We ran transition-state theory on optB88-vdW//r2SCAN+rVV10 on the reaction [C8H17O3P]H* + Hf(NMe2)4 → [C8H17O3P]Hf(NMe2)3* + HNMe2 (Hf(NMe2)4 = tetrakis(dimethylamido)hafnium) at a full inhibitor layer of octylphosphonic acid (bound by OctPO3H2 + OH* → PC8H18O3* + H2O; 4.1 per nm²) on amorphous SiO2 with 4.1 OH per nm² (1.45 nm² cell, gas at 10 Pa) (remark: not checked against measurements; a product has no bond to the surface, and might desorb; one patch of a glass that a learned potential made; other bonds change too; the slab has a lower form; with estimated vibrations) and found that its log10 of the net turnover frequency in s⁻¹ at 150 °C, neglecting competing reactions is -16.0, its log10 of the net turnover frequency in s⁻¹ at 250 °C, neglecting competing reactions is -14.0 and its log10 of the net turnover frequency in s⁻¹ at 350 °C, neglecting competing reactions is -12.6.

We ran transition-state theory on ωB97M-V//r2SCAN+rVV10 on the reaction O-H* + Hf(NMe2)4 → O-Hf(NMe2)3* + HNMe2 (Hf(NMe2)4 = tetrakis(dimethylamido)hafnium) at a full inhibitor layer of bis(dimethylamino)dimethylsilane (bound by SiMe2(NMe2)2 + H* → SiC4H12N* + C2H7N; 1.7 per nm²) on amorphous HfO2 with 6.7 OH/nm² (1.19 nm² cell, gas at 10 Pa) (remark: not checked against measurements; from a constrained structure, not a true saddle; includes a rearrangement of the surface; one patch of a glass that a learned potential made; the top may be a constrained point on the way into the layer; with estimated vibrations) and found that its log10 of the net turnover frequency in s⁻¹ at 150 °C, neglecting competing reactions is -5.5, its log10 of the net turnover frequency in s⁻¹ at 250 °C, neglecting competing reactions is -5.8 and its log10 of the net turnover frequency in s⁻¹ at 350 °C, neglecting competing reactions is -5.9.

We ran optB88-vdW//r2SCAN+rVV10 on the reaction [C6H5O3P]H* + MoCl5 → [C6H5O3P]MoCl4* + HCl at a full inhibitor layer of phenylphosphonic acid (bound by PhPO3H2 → PC6H6O3* + ½ H2; 4.5 per nm²), less one molecule per cell, on pristine TiN(100) (1.78 nm² cell) (remark: not checked against measurements; an unconfirmed saddle; the adsorbed precursor is ionized, so this holds only at about one per cell) and found that its E_TS − E_IS, with the adsorbed state as initial state (IS) is 2.19 eV.

We ran r2SCAN+rVV10 on the reaction Hf(NMe2)4 → C8H23HfN4* + H* (by C-H scission; Hf(NMe2)4 = tetrakis(dimethylamido)hafnium) at a full inhibitor layer of benzoic acid (bound by PhCOOH → C7H5O2* + ½ H2; 2.0 per nm²) on pristine W(110) (1.48 nm² cell) (remark: not checked against measurements) and found that its E_TS − E(separated reactants) is -0.02 eV, its E_TS − E_IS, with the adsorbed state as initial state (IS) is 0.89 eV, its change in transition-state energy due to the inhibitor (inhibited − uninhibited, most favorable site on each) is 3.60 eV and its ΔE_rxn (separated reactants → adsorbed products) is -0.95 eV.

We ran optB88-vdW//r2SCAN+rVV10 on HfCl4 adsorbed on a full inhibitor layer of p-toluidine (bound by toluidine → C7H8N* + ½ H2; 1.9 per nm²), less one molecule per cell, on pristine Ru(0001) (1.57 nm² cell) (remark: not checked against measurements) and found that its adsorption energy for molecular (undissociated) adsorption, negative if favorable is -2.64 eV.

When the reaction [C9H21NO3Si]H* + Ru(EtCp)2 → [C9H21NO3Si]Ru(EtCp)* + EtCpH (Ru(EtCp)2 = bis(ethylcyclopentadienyl)ruthenium) at a full inhibitor layer of (3-aminopropyl)triethoxysilane (bound by APTES → SiC9H22NO3* + H*; 1.7 per nm²), less one molecule per cell, on NH2/NH-terminated amorphous Si3N4 (4.3 NH2/nm², 4.3 NH/nm²) (1.16 nm² cell, gas at 10 Pa) is calculated with transition-state theory on HSE06-D3(BJ)//r2SCAN+rVV10 (remark: not checked against measurements; its edge-sharing tetrahedra may be unusually reactive; one patch of a glass that a learned potential made; the slab has a lower form; with estimated vibrations), the log10(k/s⁻¹) from the adsorbed state at 250 °C is -19.9.

We ran transition-state theory on HSE06-D3(BJ)//r2SCAN+rVV10 on the reaction F* + MoCl5 → Cl* + MoFCl4 at a full inhibitor layer of aniline (bound by aniline → aniline*; 0.9 per nm²) on amorphous Al2O3 with 7.2 F per nm² (1.11 nm² cell, gas at 10 Pa) (remark: not checked against measurements; from a constrained structure, not a true saddle; one patch of a glass that a learned potential made; the products lie above the transition state; the slab has a lower form; with estimated vibrations) and found that its log10 of the net turnover frequency in s⁻¹ at 250 °C, neglecting competing reactions is 1.8, its log10 of the net turnover frequency in s⁻¹ at 400 °C, neglecting competing reactions is 1.0 and its log10 of the net turnover frequency in s⁻¹ at 550 °C, neglecting competing reactions is 0.6.

We ran transition-state theory on optB88-vdW//r2SCAN+rVV10 on the reaction [C6H6N]* + SiH3(NSi2H6) → NSi2H6* + [C6H6N]SiH3 at a full inhibitor layer of aniline (bound by aniline → C6H6N* + ½ H2; 5.4 per nm²) on bare Cu(111) (1.48 nm² cell, gas at 10 Pa) (remark: not checked against measurements; a surface atom is drawn up, over an unknown barrier; an inhibitor lifts off the surface, over an unknown barrier; from a constrained structure, not a true saddle; with estimated vibrations) and found that its Arrhenius activation energy for reaction from the adsorbed state (250 °C) is 2.30 eV, its log10(k/s⁻¹) from the adsorbed state at 250 °C is -12.2 and its base-10 logarithm of the reactive sticking coefficient, 250 °C is -24.6.

When the reaction ZnEt2 → ZnEt* + Et* (ZnEt2 = diethylzinc) at a full inhibitor layer of butanethiol (bound by BuSH → C4H9S* + ½ H2; 5.9 per nm²) on bare Mo(110) (1.54 nm² cell, gas at 10 Pa) is calculated with transition-state theory on optB88-vdW//r2SCAN+rVV10 (remark: not checked against measurements; from a constrained structure, not a true saddle; the inhibitors move aside, over an unknown barrier; the top may be a constrained point on the way into the layer; with estimated vibrations), the Arrhenius activation energy for reaction from the adsorbed state (250 °C) is 2.14 eV, the log10(k/s⁻¹) from the adsorbed state at 250 °C is -8.3, the log10 of the reverse rate constant in s⁻¹ at 250 °C is 3.8 and the log10 of the forward rate per site in s⁻¹ at 250 °C, ignoring the reverse reaction is -17.0.